{"formula": "ScRuP", "sg": "Pnma", "xc": "r²SCAN+rVV10", "volume [Å³/atom]": 14.9}